Computed values

Calculations on ZnHgS$_{2}$ (zinc mercury sulfide) [Pmc2$_{1}$] with MACE-MPA-0 (machine-learned potential) yield a formation energy referenced to the P63mc phases of ZnS and HgS of 12.24 meV atom⁻¹.